Computed values

| formula | space group | system | theory | result |
|---|---|---|---|---|
| rhombohedral GdHBrF | R-3m, no. 166 | - | HSE06 hybrid DFT | calculated minimum direct band gap 5.43 eV |
| orthorhombic Ag2K2GeS4 | Fddd, no. 70 | - | r2SCAN+rVV10 | bulk modulus B 30 GPa |
| BaBiO(BO3) | Pnma | Si on B's site | the study of a defect in HSE06 (with r2SCAN+rVV10's lattice and size correction) | deepest defect transition level measured from the nearer of the VBM and CBM (HSE06) 2.08 eV; Si donor level below the conduction band minimum (HSE06) 2.08 eV |
| trigonal Hf3CN2 | P-3m1, no. 164 | - | r2SCAN meta-GGA | average volume per atom 12 Å^3/atom |